Crystal; Space group; Case; Method; Remark; Result
m-zirconia; -; complex of Ti incorporated on the Zr sublattice and an O vacancy defect, charge +1, spin 1/2, on the O site with 3 Zr at a mean 2.09 Å, about C1 symmetry, nucleus: Zr with 7 O at 2.07 to 2.31 Å, 3.34 Å from the atom with the most spin; r2SCAN on HSE06 geometries; not checked against measurements; quadrupole coupling eQVzz/h of ⁹¹Zr -32.0 MHz
HfZrO4 (HZO); No. 7; La incorporated on the Hf sublattice, polar orthorhombic phase, Hf and Zr in alternate (001) planes, charge +2, spin 3/2, about C1 symmetry, nucleus: Zr with 7 O at 2.03 to 2.28 Å, 8.26 Å from the atom with the most spin; r2SCAN on HSE06 geometries; "a lower, rearranged state exists; the defect's images may have set the spin's place"; "quadrupole coupling eQVzz/h of ⁹¹Zr 22.6 MHz; net spin on the atom (in its Voronoi cell) 0.007 electrons"